Calculated properties

We ran ωB97M-V//r²SCAN+rVV10 on the reaction Sn* + 2 Zn(CH3)2(g) → [2 Zn in Sn's place]* + Sn(CH3)4(g) at a top Sn atom (originally bonded to 5 O) on clean (110) facet of rutile-structured SnO2 (1.29 nm^2 surface supercell) (remark: not checked against measurements; sensitive to the slab's thickness) and found that its ΔE_rxn of the conversion is -1.97 eV. When the reaction 1/2 Br2(g) → Br(surface) on initially unpassivated 4H-SiC(11-20) with 3.7 nm⁻² adsorbed Br (1.07 nm^2 surface supercell) is calculated with r²SCAN+rVV10 (remark: this method missed its lab check on metals), the mean energy of reaction for building up this coverage from zero is -2.00 eV and the mean differential reaction energy over the coverage step from 1.9 per nm² to this coverage is -2.06 eV. We ran RPBE on r²SCAN geometries on amorphous TaC with one added Pd atom (relaxed from the largest voids, site-averaged) (remark: the same calculation in r2SCAN missed its lab check; a learned potential made the glass; the glass settled further at some sites; some hops end in hardly any well; single hops understate the barrier to diffusion) and found that its energy barrier of the most facile single hop is 1.61 eV and its E_sol(TS) of the lowest-barrier hop, ref. bulk Pd is 1.25 eV. When the electron-induced cleavage of a free Cr(CO)5(NH3) molecule into neutral Cr(CO)4(NH3), the CO⁺ fragment ion and 2 outgoing electrons is calculated with r²SCAN-D4//ωB97X-D3(BJ) (remark: not checked against measurements), the minimum energy thermochemically required for the reaction at 0 K is 15.55 eV. We ran r2SCAN on V_O defect in amorphous InGaZnO4 with a low density of 4.75 g/cm³ (168-atom supercell, sample 8) (remark: a learned potential made the glass; not checked against measurements; the RPA puts such levels lower in energy; corrected for the glass's own relaxation) and found that its EC − ε(+2/0) with each charge state at its lowest-energy site is -0.03 eV. When interstitial H in amorphous In-W oxide (In:W = 14:1) is calculated with HISS (remark: a learned potential made the glass; not checked against measurements; some of its traps are shallow in r2SCAN, and may ionise in a larger cell), the site-to-site spread (1σ) in the energy of an OH group next to two trapped electrons, referenced to the hydride, for charge state -1 is 0.44 eV. When Ir at the Si position (IrSi) in β-Si3N4 (space group P6_3/m, No. 176) (charge 0, spin 1/2, about Cs symmetry, nucleus: N with 2 Si at 1.73 Å and 1 Ir at 2.03 Å, 2.03 Å from the atom with the most spin) is calculated with DD-PBE0 on HSE06 geometries, the ¹⁴N Fermi contact hyperfine constant is -0.22 MHz, the ¹⁴N anisotropic hyperfine constant b (A∥ = a + 2b) is 2.73 MHz, the ¹⁴N NQCC is -3.33 MHz and the spin density integrated over the atom's Voronoi cell is 0.049 electrons. When gaseous MoCl4(NEtMe) (name: tetrachloro(ethylmethylamido)molybdenum) is calculated with G0W0@ωB97X-D3(BJ)//ωB97X-D3(BJ) (remark: not checked against measurements), the ionization energy of occupied level 13, counted from the highest, degenerate levels grouped is 13.8 eV, the ionization energy of occupied level 14, counted from the highest, degenerate levels grouped is 14.0 eV, the ionization energy of occupied level 15, counted from the highest, degenerate levels grouped is 14.4 eV, the ionization energy of occupied level 16, counted from the highest, degenerate levels grouped is 15.3 eV, the ionization energy of occupied level 17, counted from the highest, degenerate levels grouped is 15.6 eV and the ionization energy of occupied level 18, counted from the highest, degenerate levels grouped is 16.5 eV.